DFT results

- RbF (space group Fm-3m), +1% uniaxial strain along [110]: DFT (LDA) density 4.233 g cm⁻³, nearest-neighbor distance averaged over all atoms 2.732 Å, shortest F–X distance (X in the first shell) 2.732 Å, first-shell F bond distance (max.) 2.739 Å, mean transverse strain ε$_{trans}$ -0.351 % [measured: unstrained RbF (NaCl structure, Fm-3m): density = 3.8665 g/cm³]